{"formula": "PbZnNCl", "sg": "#156", "xc": "LDA", "volume [Å³ per atom]": 21.2}
{"formula": "β-K2Hg3Ge2S8", "xc": "HSE06@PBE", "theoretical smallest direct gap [eV]": 3.025}
{"formula": "Ca3ZrCAs2", "sg": "#187", "xc": "PBEsol", "volume [Å³ per atom]": 23.7}
{"formula": "Fe", "sg": "#225", "experiment": "Fe (cubic): density 7.87 g/cm³", "xc": "PBEsol", "remark": "doubtful", "density [g/cm³]": 9.368}
{"formula": "M-type YTaO4", "xc": "PBEsol", "shortest distance from Ta to another atom [Å]": 1.871}
{"formula": "NaMoO3", "sg": "#167", "case": "biaxially strained by +0.5% in the (0001) plane", "xc": "LDA", "theoretical band gap [eV]": 0.00}
{"formula": "Ti2NbN3", "sg": "Immm", "case": "+0.75% biaxial strain in the (001) plane", "xc": "SevenNet-l3i5 (machine-learned potential)", "energy relative to the unstrained cell [meV/atom]": 1.620, "mean in-plane stress, positive in tension [GPa]": 3.418}
{"formula": "SnSi3C2Ge2", "sg": "Pm", "case": "+0.8% biaxial strain in the (010) plane", "xc": "r2SCAN", "lattice constant a [Å]": 5.140, "lattice constant b [Å]": 3.581, "lattice constant c [Å]": 7.306, "density [g/cm³]": 4.597, "mean distance to the nearest neighbour [Å]": 2.052, "shortest distance from Sn to its first shell of neighbours [Å]": 2.232}